[HISS] Au in R-3m: electronic density of states near the Fermi level (within about 0.4 eV) = 0.213 states/eV per atom
[WC] Ba2CaCu2ZnO6 in P4/mmm: electronic density of states near the Fermi level (within about 0.4 eV) = 0.138 states/eV per atom
[HSE06 hybrid DFT] UAsS in I4/mmm, neutral As vacancy defect, supercell size: 30 atoms (remark: doubtful: the cells may be in different spin or electronic states, so their differences needn't come from the stated change): electronic density of states near the Fermi level (within about 0.4 eV) = 0.301 states/eV per atom, spin polarisation in the vicinity of the Fermi level = 41.39 %, net magnetic moment of the simulation cell (spin only) = 24.57 μ_B, largest single-site spin moment (m_max) = 2.337 μ_B
[SCAN+rVV10] sudovikovite (platinum diselenide): electronic density of states near the Fermi level (within about 0.4 eV) = 0.116 states/eV per atom
[DFT (PBEsol)] PdTeSe in P2_1/m, neutral Se vacancy defect, supercell size: 48 atoms: electronic density of states near the Fermi level (within about 0.4 eV) = 0.448 states/eV per atom
[HSE06 hybrid DFT] CaNiAsN in P4/nmm, Ti-for-Ca substitution, 1 out of 8: electronic density of states near the Fermi level (within about 0.4 eV) = 0.269 states/eV per atom
[r2SCAN meta-GGA] Ta2VMoC2 in P3m1, neutral native C interstitial, supercell size: 24 atoms: electronic density of states near the Fermi level (within about 0.4 eV) = 0.414 states/eV per atom
[DFT-LDA] Ag2In in P-62m, Cd substituting for In (site 1 of 2), 16.7% Cd (remark: doubtful: the k-mesh, or the interpolation on it, may be too coarse): electronic density of states near the Fermi level (within about 0.4 eV) = 0.237 states/eV per atom